DFT results

- a-InGaZnO4 obtained at a quenching rate of 270 K ps⁻¹, O atom (bonded to 1 In, 1 Ga and 1 Zn; 2.16 Å from the defect) at an O vacancy with one H 2.1 Å away (charge -1; as H on metal; the missing O was bonded to 1 Ga and 3 Zn; the metals nearest to the vacant site are Ga at 1.7 Å, Zn at 1.8 Å, Zn at 2.0 Å, Zn at 2.6 Å and Zn at 2.7 Å): r²SCAN (remark: not checked against measurements; a learned potential made the glass; it may ionize in a larger cell; metals trap two of the electrons, and in HSE06 such forms are almost never as stable as charge +1; includes a lasting rearrangement of the glass; without the cell's charged background, about 0.2 eV higher per unit of positive charge; with the core hole its sign may differ) initial-state ΔBE(O 1s) vs. the O mean in the defect-free film -0.33 eV, initial-state O 1s core-level binding energy shift relative to the same atom in the defect-free structure 0.29 eV
- amorphous In-Zn oxide (In:Zn = 1:2), O atom (bonded to 2 In and 2 Zn; 3.15 Å from the defect) at an O vacancy holding one H (charge +1; as H on metal; the missing O was bonded to 4 Zn; nearest metals Zn at 1.9 Å, Zn at 1.9 Å, Zn at 2.0 Å, Zn at 2.5 Å and Zn at 3.5 Å): r²SCAN (remark: not checked against measurements; a learned potential made the glass; without the cell's charged background, about 0.2 eV higher per unit of positive charge; with the core hole its sign may differ) initial-state ΔBE(O 1s) vs. the O mean in the defect-free film 0.23 eV, initial-state O 1s core-level binding energy shift relative to the same atom in the defect-free structure 0.14 eV
- 4H-SiC(000-1):H surface, reaction NH2(g) + H* → NH3(g) (abstraction by a radical) at a surface C atom, 0.98 nm² surface cell: r2SCAN+rVV10 ΔE_ZPE for the forward barrier from the adsorbed state -0.06 eV, change in zero-point energy from the separated reactants to the transition state -0.03 eV, ZPE correction to E_ads (before reaction) 0.03 eV, ZPE(separated products) − ZPE(separated reactants) 0.12 eV
- C on Hf's site near the interface of monoclinic HfO2(001) on amorphous SiO2, 0.4 Å into the monoclinic HfO2 from interface 2, at a site bonded to 7 O, Fermi level at the VBM of monoclinic HfO2, against graphite and hcp Hf: r²SCAN (remark: one site in one model; not checked against measurements) E_f (q = -1) 12.72 eV
- purple plague [Fm-3m, No. 225], vacancy-mediated Cu diffusion, on the Al sublattice, in a pair with one Al vacancy: RPBE on r2SCAN geometries (remark: not checked against measurements; an upper bound; activation energies built on it missed their lab check) activation energy for migration in three dimensions 0.88 eV, energy of the highest solute–vacancy exchange transition state above the lowest-energy solute–vacancy pair 0.54 eV
- α-cristobalite SiO2(101) with 4.9 single silanols per nm², C atom (in C4H10BO2; bonded to 2 H, O and C; one of 2 alike) of the adsorbed product of the step O-H* + B(OEt)3 → O-B(OEt)2* + EtOH, coverage 0.61 per nm²: r2SCAN ΔSCF on r2SCAN+rVV10 geometries (remark: not checked against measurements; the product may have lower forms) core-level C 1s binding-energy shift (relative to C bonded to 2 H, O and C in gaseous B(OEt)3) -0.09 eV, initial-state part of the C 1s shift (relative to C bonded to 2 H, O and C in gaseous B(OEt)3) 0.54 eV, final-state (screening) part of the C 1s shift (relative to C bonded to 2 H, O and C in gaseous B(OEt)3) -0.63 eV
- H_i near a-Al2O3 on β-Ga2O3(-201), 0.2 Å into the β-Ga2O3 from interface 1, bonded to 1 O at charge +1, bonded to 3 Al at charge -1, Fermi level at the VBM of β-Ga2O3, against H2 molecules: HSE06 (remark: one site in one model; not checked against measurements) E_f (q = 0) 2.72 eV, E_f (q = -1) 5.49 eV
- ordered Hf0.5Zr0.5O2 [Cmmm, No. 65], Ce_Zr: HSE06 distance between Ce and its nearest neighbor O in the 0 charge state 2.19 Å, displacement of Ce from the lattice site in charge state 0 0.00 Å, distance between Ce and its nearest neighbor O in the -1 charge state 2.27 Å, displacement of Ce from the lattice site in charge state -1 0.00 Å